According to r²SCAN+rVV10, one Ar atom in a-HfAl2O5 (site of lowest insertion energy in one supercell, nearest atom of the unperturbed glass 2.11 Å from its center, tightest contact Ar–O 2.59 Å, thermal motion neglected) (remark: a learned potential made the glass; bonds of the glass change) has a Bader charge on Ar of -0.04 e, a maximum displacement d_max of any glass atom of 0.65 Å and an energy cost of deforming the glass of 0.57 eV. According to r2SCAN meta-GGA, Ar_i diffusion in tantalum nitride [P-6m2] (stable configuration: substitutional Ar plus the N it ejects, evaluated at the highest-energy saddle for three-dimensional diffusion, 3 N and 4 Ta around Ar, host N shifted out of lattice positions) has a Bader charge on Ar of -0.47 e and a volume of the Ar atom's Bader basin of 10.9 Å^3.